Calculated properties

Task: estimate the DFT-r2SCAN result for a Ga atom (bonded to 4 O; 2.33 Å from the defect) at interstitial H (charge -1; as a hydroxyl; nearest metals Ga at 2.3 Å, Zn at 2.5 Å, In at 2.7 Å, In at 2.8 Å and Zn at 2.8 Å) in amorphous mixed oxide of indium, gallium and zinc in the atomic proportions 2:1:1 (remark: not checked against measurements; a learned potential made the glass; it may ionize in a larger cell; metals trap two of the electrons, and in HSE06 such forms are almost never as stable as charge +1; includes a lasting rearrangement of the glass; without the cell's charged background, about 0.2 eV higher per unit of positive charge; with the core hole its sign may differ).
Answer: initial-state Ga 1s binding-energy shift (relative to its element's mean in the defect-free film) 0.04 eV and initial-state Ga 1s binding-energy shift (relative to the same atom without the defect) 0.68 eV